{"compound": "TiNiPt₂", "space_group": "I4/mmm", "method": "r2SCAN meta-GGA", "net spin moment [μB per atom]": 0.00}
{"compound": "Sr2ScTaO6", "space_group": "P21/c", "method": "r2SCAN meta-GGA", "net spin moment [μB per atom]": 0.00}
{"compound": "Rb2Pt3Tl5", "space_group": "Fmmm", "method": "r2SCAN meta-GGA", "net spin moment [μB per atom]": 0.00}
{"compound": "B2 TiOs", "method": "DFT (PBE)", "net spin moment [μB per atom]": 0.00}
{"compound": "Rh₂In₂Sn", "space_group": "P3m1", "method": "r2SCAN meta-GGA", "net spin moment [μB per atom]": 0.00}
{"compound": "HfHg", "space_group": "P4/mmm", "method": "r2SCAN+rVV10", "net spin moment [μB per atom]": 0.28}
{"compound": "wolfram (W)", "method": "DFT (PBE)", "net spin moment [μB per atom]": 0.00}
{"compound": "rubidium aluminate (RbAlO₂)", "space_group": "Fd3̄m", "method": "r2SCAN meta-GGA", "net spin moment [μB per atom]": 0.00}
{"compound": "Li₂Ba₂P", "space_group": "P6₃/mmc", "method": "r2SCAN meta-GGA", "net spin moment [μB per atom]": 0.00}
{"compound": "TlSeO₂F", "space_group": "P2₁/m", "method": "vdW-DF-cx", "net spin moment [μB per atom]": 0.00}
{"compound": "Th₂N₂ICl", "space_group": "P4mm", "method": "r2SCAN meta-GGA", "net spin moment [μB per atom]": 0.00}
{"compound": "BaIr4B4", "space_group": "P42/n", "method": "DFT (PBE)", "net spin moment [μB per atom]": 0.00}
{"compound": "BaLu₉", "space_group": "P6̄m2", "method": "DFT (PBE)", "net spin moment [μB per atom]": 0.03}
{"compound": "Ra₅Cl₂F₈", "space_group": "R3m", "method": "r2SCAN meta-GGA", "net spin moment [μB per atom]": 0.00}
{"compound": "RuOs₃B₄", "space_group": "P6̄m2", "method": "r2SCAN meta-GGA", "net spin moment [μB per atom]": 0.00}
{"compound": "NpAu₂Si₂", "space_group": "I4/mmm", "method": "r2SCAN meta-GGA", "net spin moment [μB per atom]": 0.00}
{"compound": "Y₃AsS₃", "space_group": "Pm3̄m", "method": "r2SCAN meta-GGA", "net spin moment [μB per atom]": 0.00}
{"compound": "Cu5Ga3S7", "space_group": "Cm", "method": "r2SCAN meta-GGA", "net spin moment [μB per atom]": 0.00}
{"compound": "K₂Na₈O₅", "space_group": "I4/m", "method": "r2SCAN meta-GGA", "net spin moment [μB per atom]": 0.00}
{"compound": "O3-lithium chromite", "method": "r2SCAN meta-GGA", "net spin moment [μB per atom]": 0.00}
{"compound": "ThZr₃Sb", "space_group": "Cmcm", "method": "r2SCAN+rVV10", "net spin moment [μB per atom]": 0.00}
{"compound": "GdCoIn5", "space_group": "P4/mmm", "method": "r2SCAN meta-GGA", "net spin moment [μB per atom]": 0.00}
{"compound": "KAuS₂", "space_group": "P4/mbm", "method": "r2SCAN+rVV10", "net spin moment [μB per atom]": 0.00}
{"compound": "BaZn₂Si₂O₇", "space_group": "Cmcm", "method": "r2SCAN meta-GGA", "net spin moment [μB per atom]": 0.00}